DFT (r2SCAN) gives CoSi2 (space group Fm-3m) (fluorite-type structure, in shear on (110) along [1-10], other stresses relaxed) (remark: past the first instability in r2SCAN) a strain perpendicular to the slip plane at a shear strain of 42% of 6.3 %, a strain perpendicular to the slip plane at a shear strain of 45.5% of 7.6 %, a strain perpendicular to the slip plane at a shear strain of 49% of 9.1 %, a strain perpendicular to the slip plane at a shear strain of 50.5% of 9.9 %, a strain perpendicular to the slip plane at a shear strain of 52.5% of 11.0 % and a strain perpendicular to the slip plane at a shear strain of 56% of 13.0 %.
DFT (r2SCAN) gives ZrN (space group Fm-3m) (under a constant hydrostatic pressure of 8 GPa, in shear on (110) along [1-10], other stresses relaxed, stress and strain counted from the hydrostatic state) a strain perpendicular to the slip plane at a shear strain of 1.4% of 0.0 %, a strain perpendicular to the slip plane at a shear strain of 3.5% of 0.2 %, a strain perpendicular to the slip plane at a shear strain of 7% of 0.8 % and a strain perpendicular to the slip plane at a shear strain of 10.5% of 1.8 %.
DFT (r2SCAN) predicts that GeTe (space group R3m) (polar rhombohedral structure, in shear on (0001) along [-12-10], other stresses relaxed) (remark: past the peak, where the crystal may have given way) has a strain perpendicular to the slip plane at a shear strain of 6.1% of -0.6 %.
DFT (r2SCAN) predicts that AlAs (space group F-43m, cubic) (shear plane (001), shear direction [100], remaining stresses zero) has a strain perpendicular to the slip plane at a shear strain of 1.4% of 0.0 %, a strain perpendicular to the slip plane at a shear strain of 3.5% of 0.1 %, a strain perpendicular to the slip plane at a shear strain of 7% of 0.4 %, a strain perpendicular to the slip plane at a shear strain of 10.5% of 1.0 %, a strain perpendicular to the slip plane at a shear strain of 14% of 1.8 % and a strain perpendicular to the slip plane at a shear strain of 17.5% of 2.7 %.
DFT (r2SCAN) gives PdCu (space group Pm-3m, cubic) (shear plane (110), shear direction [1-11], remaining stresses zero) a strain perpendicular to the slip plane at a shear strain of 1.4% of 0.0 % and a strain perpendicular to the slip plane at a shear strain of 3.5% of 0.1 %.
DFT (r2SCAN) gives HfO2 (space group Pca21) (polar orthorhombic structure, axes b < c < a, in shear on (110) along [001], other stresses relaxed) a strain perpendicular to the slip plane at a shear strain of 1.4% of 0.0 %, a strain perpendicular to the slip plane at a shear strain of 3.5% of 0.0 %, a strain perpendicular to the slip plane at a shear strain of 5.2% of 0.0 %, a strain perpendicular to the slip plane at a shear strain of 6.1% of 0.1 %, a strain perpendicular to the slip plane at a shear strain of 7% of 0.1 % and a strain perpendicular to the slip plane at a shear strain of 8.8% of 0.2 %.
DFT (r2SCAN) predicts that AlSb (space group F-43m, cubic) (shear plane (111), shear direction [11-2], remaining stresses zero) has a strain perpendicular to the slip plane at a shear strain of 21% of -0.1 %, a strain perpendicular to the slip plane at a shear strain of 24.5% of -0.3 %, a strain perpendicular to the slip plane at a shear strain of 28% of -0.7 %, a strain perpendicular to the slip plane at a shear strain of 31.5% of -1.1 %, a strain perpendicular to the slip plane at a shear strain of 35% of -1.6 % and a strain perpendicular to the slip plane at a shear strain of 38.5% of -2.2 %.